triclinic PbCdSn2Se4 (space group P-1) by DFT-PBEsol → calculated widest gap in the density of states around EF 0.273 eV, calculated electronic gap between occupied and empty levels 0.273 eV